DFT results

| formula | case | method | remark | charge state stable throughout the band gap of Si0.75Ge0.25 [e] |
|---|---|---|---|---|
| In on Si's site with added H near the interface of HfO2/SiO2 on Si0.75Ge0.25(001) strained to Si | 3.0 Å into the Si0.75Ge0.25 from interface 1, the upper (001) face of Si0.75Ge0.25 against SiO2 | HISS | one site in one model; shallow levels aren't counted | 0.00 |
| SiO2 on Si0.75Ge0.25(110) strained to Si | Si dangling bond (backed by three Si, a centre of the Pb family) with N in place of the Si near the interface, 0.8 Å into the Si0.75Ge0.25 from interface 2 | TASK | one site in one model; shallow levels aren't counted | 0.00 |